Calculated properties

Ra$_4$SbP$_3$H$_4$ (space group No. 160) by r2SCAN+rVV10 → direction-averaged hole mass m$_h$ (harmonic mean) 0.322 m_e
Pb$_2$HfSnO$_6$ (space group No. 44) by TASK → direction-averaged hole mass m$_h$ (harmonic mean) 1.651 m_e
Sr$_6$SiO$_8$ (space group No. 225) by DFT (r2SCAN) → direction-averaged hole mass m$_h$ (harmonic mean) 1.325 m_e
BePbS$_2$ (space group No. 26) by DFT (r2SCAN) (remark: doubtful) → direction-averaged hole mass m$_h$ (harmonic mean) 0.922 m_e